First-principles data

Calculations on delafossite CuAlO2 (R-3m) (-1% uniaxial strain along [0001]) with HSE06 yield a computed energy gap of 3.6 eV. Calculations on CdHgSSe (P3m1) with HSE06 yield a computed energy gap of 0.8 eV.